Crystal, Space group, Functional, Formation enthalpy [eV atom⁻¹], lab value
Al4BaC2N2, No. 84, HSEsol, -0.73, -
Zr6ScN8, No. 225, DFT (r2SCAN), -1.90, -
monoclinic VLiO3, -, r2SCAN+rVV10, -2.55, -
Sr2BaPN, No. 194, DFT (r2SCAN), -0.96, -
ordered Hf0.5Ti1.5Sn3O10, No. 65, DFT (r2SCAN), -2.47, -
Re2WN, No. 187, DFT (r2SCAN), 0.02, -
Au3Mg, No. 221, DFT (r2SCAN), -0.39, -
IrRu6W, No. 187, DFT (r2SCAN), -0.08, -
VAlBe2O6, No. 8, DFT (r2SCAN), -2.75, -
S12CO2, No. 2, HSE06+D3, -0.24, -
SOF2, No. 8, HSE06+D3, -1.58, -
Nb2Zr3Ge3, No. 193, DFT (r2SCAN), -0.81, -
AgCu2Si3P3S3, No. 157, DFT (r2SCAN), -0.36, -
GeSe, Cmc21, r2SCAN+D4, -0.18, "GeSe (Pnma): formation enthalpy = -50.3 kJ/mol, or -0.26066 eV/atom (298.15 K)"
ordered CuGaTe1.5Se0.5, No. 5, r2SCAN+rVV10, -0.37, -
Tc2TiSe, No. 129, DFT (r2SCAN), -0.51, -